DFT results

PBEsol run on Cu3Te2 (space group P-3m1), on the lattice of Ag3Te2 finished: resistivity times mean free path, ρλ (along c) = 22.88 10⁻¹⁶ Ω m²
Stillinger-Weber (force field) run on Cd3HgS3Te (space group Pc) finished: bulk modulus = 57 GPa
HSE06 run on CaLa2Zn (space group P4mm) finished: density of states within about 0.2 eV of the Fermi level = 0.952 states/eV per atom, mean Fermi velocity = 2.808 10⁵ m/s
HSE06 run on KRhSe2 (space group R3m) (remark: without LO-TO splitting) finished: highest zone-center phonon = 248 cm-1